Calculated properties

Q: What does DFT (r2SCAN) give for FeOSe (P21/c, no. 14) (at 300 K)?
A: The lattice thermal conductivity is 2.2 W/(m K), the isotopically pure lattice thermal conductivity is 2.2 W/(m K), the lattice thermal conductivity in 100 nm grains is 1.7 W/(m K), the lattice thermal diffusivity is 0.82 mm²/s, the isochoric heat capacity is 2.64 MJ/(m³ K) and the heat capacity weighted anharmonic linewidth percent of frequency is 6.3.

Task: estimate the r2SCAN+rVV10 result for VBSe3 (R-3, no. 148) (at 600 K) (remark: metallic, and in good metals electrons carry most of the heat; the lattice part leaves out scattering by electrons, so may be too high).
Answer: lattice thermal conductivity (a) 4.4 W/(m K), lattice thermal conductivity (b) 4.4 W/(m K) and lattice thermal conductivity (c) 0.92 W/(m K)

Task: estimate the DFT (r2SCAN) result for magnesium selenate (Cmce, no. 64) (at 300 K).
Answer: lattice thermal conductivity 2.2 W/(m K), isotopically pure lattice thermal conductivity 2.2 W/(m K), lattice thermal conductivity in 100 nm grains 2.0 W/(m K), lattice thermal diffusivity 0.86 mm²/s, isochoric heat capacity 2.57 MJ/(m³ K) and heat capacity weighted anharmonic linewidth percent of frequency 5.2

Task: estimate the r2SCAN+rVV10 result for rock-salt CaSe (Fm-3m) (at 300 K).
Answer: lattice thermal conductivity 18 W/(m K), isotopically pure lattice thermal conductivity 20 W/(m K), lattice thermal conductivity in 100 nm grains 11 W/(m K), lattice thermal diffusivity 12 mm²/s, isochoric heat capacity 1.53 MJ/(m³ K) and heat capacity weighted anharmonic linewidth percent of frequency 0.77

Q: What does DFT (r2SCAN) give for AgPdF3 (P21/m) (at 300 K)?
A: The lattice thermal conductivity is 1.7 W/(m K), the isotopically pure lattice thermal conductivity is 1.7 W/(m K), the lattice thermal conductivity in 100 nm grains is 1.5 W/(m K), the lattice thermal diffusivity is 0.65 mm²/s, the isochoric heat capacity is 2.57 MJ/(m³ K) and the heat capacity weighted anharmonic linewidth percent of frequency is 6.2.

Q: What does DFT (r2SCAN) give for CuInSnS4 (Imma) (at 300 K)?
A: The lattice thermal conductivity is 3.9 W/(m K), the isotopically pure lattice thermal conductivity is 4.0 W/(m K), the lattice thermal conductivity in 100 nm grains is 2.2 W/(m K), the lattice thermal diffusivity is 2.1 mm²/s, the isochoric heat capacity is 1.83 MJ/(m³ K) and the heat capacity weighted anharmonic linewidth percent of frequency is 2.7.

Q: What does DFT (r2SCAN) give for IrP3O9 (P-1, no. 2) (at 300 K)?
A: The lattice thermal conductivity (a) is 6.4 W/(m K), the lattice thermal conductivity (b) is 5.0 W/(m K) and the lattice thermal conductivity (c) is 6.7 W/(m K).

Q: What does DFT (r2SCAN) give for kagome iron monogermanide (at 600 K) (remark: metallic, and in good metals electrons carry most of the heat; the lattice part leaves out scattering by electrons, so may be too high)?
A: The lattice thermal conductivity (a) is 4.0 W/(m K), the lattice thermal conductivity (b) is 4.0 W/(m K) and the lattice thermal conductivity (c) is 4.5 W/(m K).

Q: What does r2SCAN+rVV10 give for Y2TeSe2 (Immm, no. 71) (at 300 K)?
A: The lattice thermal conductivity (a) is 5.9 W/(m K), the lattice thermal conductivity (b) is 6.0 W/(m K) and the lattice thermal conductivity (c) is 2.9 W/(m K).

Q: What does r2SCAN+U give for monoclinic lutetium nickelate (at 300 K)?
A: The lattice thermal conductivity (a) is 5.7 W/(m K), the lattice thermal conductivity (b) is 6.8 W/(m K) and the lattice thermal conductivity (c) is 5.9 W/(m K).

Q: What does r2SCAN+rVV10 give for InAlSeS2 (Cmc21) (at 600 K)?
A: The lattice thermal conductivity is 2.2 W/(m K), the isotopically pure lattice thermal conductivity is 2.2 W/(m K), the lattice thermal conductivity in 100 nm grains is 1.6 W/(m K), the lattice thermal diffusivity is 1.3 mm²/s, the isochoric heat capacity is 1.72 MJ/(m³ K) and the heat capacity weighted anharmonic linewidth percent of frequency is 4.1.

Task: estimate the DFT (r2SCAN) result for AlZnON (Pca21, no. 29) (at 300 K).
Answer: lattice thermal conductivity 28 W/(m K), isotopically pure lattice thermal conductivity 30 W/(m K), lattice thermal conductivity in 100 nm grains 9.6 W/(m K), lattice thermal diffusivity 11 mm²/s, isochoric heat capacity 2.63 MJ/(m³ K) and heat capacity weighted anharmonic linewidth percent of frequency 0.81

Q: What does DFT (r2SCAN) give for ordered Cd0.8Zn0.2S (R3m, no. 160) (at 300 K)?
A: The lattice thermal conductivity (a) is 7.7 W/(m K), the lattice thermal conductivity (b) is 7.7 W/(m K) and the lattice thermal conductivity (c) is 6.6 W/(m K).

Q: What does DFT (r2SCAN) give for yttrium oxide carbodiimide (P63/mmc, no. 194) (at 300 K)?
A: The lattice thermal conductivity is 9.0 W/(m K), the isotopically pure lattice thermal conductivity is 9.0 W/(m K), the lattice thermal conductivity in 100 nm grains is 6.8 W/(m K), the lattice thermal diffusivity is 4.2 mm²/s, the isochoric heat capacity is 2.15 MJ/(m³ K) and the heat capacity weighted anharmonic linewidth percent of frequency is 2.5.

Task: estimate the r2SCAN+U result for FeCuAsO6 (C2/c, no. 15) (at 300 K).
Answer: lattice thermal conductivity (a) 15 W/(m K), lattice thermal conductivity (b) 14 W/(m K) and lattice thermal conductivity (c) 7.2 W/(m K)

Task: estimate the DFT (r2SCAN) result for TaY2LaO7 (Cmcm, no. 63) (at 300 K).
Answer: lattice thermal conductivity 4.1 W/(m K), isotopically pure lattice thermal conductivity 4.1 W/(m K), lattice thermal conductivity in 100 nm grains 3.0 W/(m K), lattice thermal diffusivity 1.7 mm²/s, isochoric heat capacity 2.41 MJ/(m³ K) and heat capacity weighted anharmonic linewidth percent of frequency 3.0

Q: What does DFT (r2SCAN) give for CaAsP (C2) (at 600 K)?
A: The lattice thermal conductivity (a) is 2.3 W/(m K), the lattice thermal conductivity (b) is 1.5 W/(m K) and the lattice thermal conductivity (c) is 2.1 W/(m K).

Q: What does DFT (r2SCAN) give for InSiP3 (Pnma) (at 300 K)?
A: The lattice thermal conductivity is 3.9 W/(m K), the isotopically pure lattice thermal conductivity is 3.9 W/(m K), the lattice thermal conductivity in 100 nm grains is 2.5 W/(m K), the lattice thermal diffusivity is 2.3 mm²/s, the isochoric heat capacity is 1.72 MJ/(m³ K) and the heat capacity weighted anharmonic linewidth percent of frequency is 1.5.

Q: What does DFT (r2SCAN) give for CaSrSi (Pnma, no. 62) (at 300 K)?
A: The lattice thermal conductivity (a) is 2.3 W/(m K), the lattice thermal conductivity (b) is 2.6 W/(m K) and the lattice thermal conductivity (c) is 2.5 W/(m K).

Q: What does DFT (r2SCAN) give for double perovskite strontium yttrium tantalate (at 600 K)?
A: The lattice thermal conductivity is 1.8 W/(m K), the isotopically pure lattice thermal conductivity is 1.8 W/(m K), the lattice thermal conductivity in 100 nm grains is 1.7 W/(m K), the lattice thermal diffusivity is 0.66 mm²/s, the isochoric heat capacity is 2.78 MJ/(m³ K) and the heat capacity weighted anharmonic linewidth percent of frequency is 7.1.

Q: What does DFT (r2SCAN) give for Y7ScO12 (C2/c) (at 300 K)?
A: The lattice thermal conductivity is 9.7 W/(m K), the isotopically pure lattice thermal conductivity is 9.8 W/(m K), the lattice thermal conductivity in 100 nm grains is 5.4 W/(m K), the lattice thermal diffusivity is 4.3 mm²/s, the isochoric heat capacity is 2.29 MJ/(m³ K) and the heat capacity weighted anharmonic linewidth percent of frequency is 1.5.

Q: What does r2SCAN+rVV10 give for Sr3SiO (Pnma, no. 62) (at 300 K)?
A: The lattice thermal conductivity (a) is 2.8 W/(m K), the lattice thermal conductivity (b) is 2.7 W/(m K) and the lattice thermal conductivity (c) is 2.9 W/(m K).

Task: estimate the DFT (r2SCAN) result for W2CuLi2O8 (P-1, no. 2) (at 600 K).
Answer: lattice thermal conductivity (a) 2.7 W/(m K), lattice thermal conductivity (b) 2.9 W/(m K) and lattice thermal conductivity (c) 2.5 W/(m K)

Task: estimate the r2SCAN+rVV10 result for ZnCaSrSbP (Cmc21, no. 36) (at 600 K).
Answer: lattice thermal conductivity (a) 1.3 W/(m K), lattice thermal conductivity (b) 0.65 W/(m K) and lattice thermal conductivity (c) 0.75 W/(m K)